Computed values

Calculations on the Va$_\text{Se}^{0}$ defect in rhombohedral Lu1 Rb1 Se2 (R-3m) (28-atom supercell, elemental reference states) with MACE-MPA-0 (machine-learned potential) yield a formation energy of 4.0 eV. Calculations on a neutral Si vacancy (site 2 of 2) in GeSi5N8 (I-4) (28-atom cell, from the pure elements) with r2SCAN yield a formation energy of 10.2 eV. With WC, we obtain for the Va$_\text{Al}^{0}$ defect (site 1 of 2) in rhombohedral Al2 Ga3 In1 P6 (R3) (24-atom supercell, elemental reference states) (remark: doubtful: it includes the strain energy of another functional's geometry) a formation energy of 4.6 eV. With PBE+D3(BJ), we obtain for the Va$_\text{Rb}^{0}$ defect in antifluorite rubidium telluride (Fm-3m) (24-atom simulation cell, Te-rich chemical potentials) a formation energy of 1.3 eV. Calculations on a neutral Se vacancy in Zn2SeTe (P-4m2) (32-atom cell, from the pure elements) with PBEsol yield a formation energy of 3.4 eV. Calculations on a neutral Cd interstitial in CdAs2 (I4122) (24-atom cell, As-rich) with rev-vdW-DF2 (remark: doubtful: it includes the strain energy of another functional's geometry) yield a formation energy of 0.9 eV. Calculations on a neutral O vacancy (next to 1 Ti) in tetragonal BaTiO3 (P4mm) (30-atom cell, from the pure elements) with PBEsol yield a formation energy of 5.4 eV. Calculations on a neutral Cd-on-Na antisite in NaCdSb (Pnma) (24-atom cell, from the pure elements) with r2SCAN+SOC (remark: doubtful: it includes the strain energy of another functional's geometry) yield a formation energy of 1.8 eV. Calculations on the Te$_\text{Zn}^{0}$ defect in rhombohedral ordered Cd$_{0.75}$Zn$_{0.25}$Se$_{0.25}$Te$_{0.75}$ (R3m) (32-atom supercell, elemental reference states) with vdW-DF-cx (remark: doubtful: it includes the strain energy of another functional's geometry) yield a formation energy of 2.0 eV. With rev-vdW-DF2, we obtain for the Va$_\text{S}^{0}$ defect in hexagonal ordered AlSe$_{0.5}$S$_{0.5}$ (P-6m2) (32-atom supercell, elemental reference states) (remark: doubtful: it includes the strain energy of another functional's geometry) a formation energy of 3.9 eV. Calculations on the Va$_\text{Mg}^{0}$ defect in tetragonal ordered Mg$_{0.5}$Cd$_{0.25}$Zn$_{0.25}$O (P4/mmm) (32-atom supercell, elemental reference states) with PBEsol yield a formation energy of 5.7 eV. Calculations on the Va$_\text{Te}^{0}$ defect in trigonal Cr1 Se1 Te1 (P3m1) (27-atom supercell, elemental reference states) with LDA (remark: doubtful: it includes the strain energy of another functional's geometry) yield a formation energy of 1.5 eV. With PBE, we obtain for the Va$_\text{O}^{0}$ defect (3-fold site) in hexagonal In1 O3 Sc1 (P6$_3$/mmc) (30-atom supercell, elemental reference states) (remark: doubtful: it includes the strain energy of another functional's geometry) a formation energy of 6.2 eV. With PBE, we obtain for the Va$_\text{Al}^{0}$ defect (10-fold site) in rhombohedral Al4 Co1 Ru1 (R-3m) (24-atom supercell, elemental reference states) (remark: doubtful: it includes the strain energy of another functional's geometry) a formation energy of 1.9 eV. With MACE-MPA-0 (machine-learned potential), we obtain for a neutral H interstitial in Ga6P5As (P3m1) (48-atom cell, from the pure elements) a formation energy of 1.2 eV. Calculations on a neutral Co-on-Ni antisite in CoNiSi4 (R-3m) (48-atom cell, from the pure elements) with PBE yield a formation energy of -0.4 eV. Calculations on a neutral As vacancy (site 3 of 3) in InAl5As6 (P-3m1) (36-atom cell, from the pure elements) with PBE yield a formation energy of 1.3 eV. Calculations on the S$_\text{i}^{0}$ defect in monoclinic ordered CdS$_{0.4}$Se$_{0.2}$Te$_{0.4}$ (Cm) (30-atom supercell, elemental reference states) with LDA yield a formation energy of 0.8 eV. With PBE+D3(BJ), we obtain for the O$_\text{i}^{0}$ defect in hexagonal ordered W$_{0.5}$Mo$_{0.5}$O$_2$ (P-6m2) (24-atom supercell, elemental reference states) a formation energy of 3.0 eV. With PBE+D3(BJ), we obtain for the Va$_\text{Se}^{0}$ defect (site 2 of 4) in hexagonal Se8 Ta1 W3 (P-6m2) (36-atom supercell, elemental reference states) a formation energy of 3.4 eV. Calculations on a neutral Si vacancy (site 3 of 7) in GeSi7 (R3m) (32-atom cell, Ge-rich) with PBEsol yield a formation energy of 2.4 eV. With revPBE+D3(BJ), we obtain for the Al$_\text{Sb}^{0}$ defect (site 6 of 6) in monoclinic ordered Ga$_{0.375}$Al$_{0.625}$Sb (Cm) (32-atom supercell, elemental reference states) (remark: doubtful: it includes the strain energy of another functional's geometry) a formation energy of 1.9 eV. Calculations on the Va$_\text{Ba}^{0}$ defect in tetragonal Ba2 Nb1 O6 Ti1 (P4/mmm) (30-atom supercell, elemental reference states) with MACE-MPA-0 (machine-learned potential) yield a formation energy of 2.9 eV. With rev-vdW-DF2, we obtain for the Nb$_\text{W}^{0}$ defect (site 2 of 2) in orthorhombic ordered Ta$_{0.5}$Nb$_{0.5}$WSe$_4$ (Pmm2) (24-atom supercell, elemental reference states) a formation energy of -1.0 eV.